First-principles data

## Au3Cu5Sn8 (P-3m1), neutral Au-on-Sn antisite (site 4 of 4), 48-atom cell, from the pure elements
r2SCAN+D3(BJ) results
remark: doubtful: it includes the strain energy of another functional's geometry
formation energy E_f: 0.3 eV

## Ag2GeTe3 (Imm2), (010) facet, 13.1-Å-thick slab
r²SCAN results
surface energy per unit area: 0.2 J m⁻²